Within HSE06 ΔSCF on r2SCAN+rVV10 geometries, a surface Hf atom (bonded to 6 O, and to F of the adsorbate; 1.2 Å below the adsorbate-free surface's top heavy atom) beside reacted hexafluoroacetylacetone (enol) (split into C5HF6O2 (on Hf) and H (on O)) on clean (-111)-oriented monoclinic HfO2 surface (coverage 0.76 per nm²) (remark: its lab check passed, but had no case like this; other products may be lower; less sure for a transition metal in a compound) is found to have a Hf 4f7/2 core-level shift with respect to the substrate line of 0.31 eV.